1. monoclinic Sr2Mg3Zn2 (space group #12): r2SCAN (remark: metallic, and in good metals electrons carry most of the heat) electronic thermal conductivity LσT at 300 K (Wiedemann–Franz) 30 W/(m K), Pugh's ratio B/G 2.00, longitudinal speed of sound 3.95 km/s, speed of sound (transverse waves) 2.17 km/s, Debye sound velocity vD 2.41 km/s, ΘD 239 K, minimum lattice thermal conductivity κ_min 0.51 W/(m K)
2. monoclinic Al2O3 (space group #13): r2SCAN ΔE(VB1–VB2) 0.00 eV
3. monoclinic CsKTl2I4 (space group #10): r2SCAN shifted to the HSE06 gap with spin–orbit coupling n∞ 2.02, high-frequency relative permittivity 4.08, real refractive index (589 nm) 2.12, birefringence Δn at long wavelengths 0.028, optical birefringence at 589 nm 0.041, Vd 13
4. orthorhombic Rb2BePo2 (space group #72): r2SCAN+rVV10 average Bader charge of Rb 0.76 e, average Bader charge of Be 1.44 e, average Bader charge of Po -1.48 e
5. V3Cu (space group Cmmm): r2SCAN closest Cu–Cu contact distance 2.48 Å, closest V–V contact distance 2.48 Å
6. trigonal Cs3RbCr2Br9 (space group #164): r2SCAN+U+rVV10 ΔHf -1.54 eV per atom
7. orthorhombic Ba3Mg8Zn3 (space group #71): r2SCAN 44 component of the elastic stiffness tensor in Voigt notation 6.9 GPa, 55 component of the elastic stiffness tensor in Voigt notation 21.2 GPa, 66 component of the elastic stiffness tensor in Voigt notation 16.2 GPa
8. orthorhombic SrPdZn2Ge (space group #44): r2SCAN interband contribution to ε2 at 0.5 eV 16, interband contribution to ε2 at 0.75 eV 25, interband contribution to ε2 at 1 eV 24, interband contribution to ε2 at 1.25 eV 20, interband contribution to ε2 at 1.5 eV 24, interband contribution to ε2 at 2 eV 16
9. monoclinic InAl2CrSe6 (space group #15): r2SCAN spacing between the uppermost valence band and the next one of like spin 0.00 eV
10. C4H10Sb (space group P-1): r2SCAN+rVV10 shifted to the HSE06 gap 589 nm refractive index for polarization 44° off the c-axis 1.83, real part of the refractive index at 589 nm with the electric field 25° off the b axis 1.89, refractive index for 589 nm light polarised parallel to the a-axis 4.03
11. hexagonal In7Ga4 (space group #187): r2SCAN number of 5s electrons per indium atom in filled states 1.2, occupied In 5s band center relative to the Fermi level -4.71 eV, number of 5p electrons per indium atom in filled states 1.6, occupied In 5p band center relative to the Fermi level -3.74 eV, number of 4s electrons per gallium atom in filled states 1.2, occupied Ga 4s band center relative to the Fermi level -5.77 eV
12. orthorhombic SrCaSn2O6 (space group #31): r2SCAN average Bader charge of Sr 1.62 e, average Bader charge of Ca 1.62 e, average Bader charge of Sn 2.57 e, average Bader charge of O -1.40 e